First-principles data

[HSE06] rock-salt CrN, (111) slab, terminated by half a layer of N, with Cr beneath, from the bulk band edges: electron affinity = 5.26 eV
[HSE06] H₆K₂N₃Na in #84, (100) slab, terminated by half a layer of K, with 2 H beneath, from the bulk band edges: electron affinity = -0.02 eV
[HSE06] ordered Mg₀.₁₂₅Zn₀.₈₇₅O in #156, (213̄0) slab, terminated by half a layer of Zn₂O₂, with half a layer of Zn₂O₂, half a layer of Zn₂O₂, MgO (out of MgZnO₂) and Zn₂O₂ beneath, from the bulk band edges: electron affinity = 4.25 eV
[HSE06] BaMn2Bi2 in I4/mmm, (101) surface, ending in half a plane of Ba over Mn, from the bulk band edges: electron affinity = 2.03 eV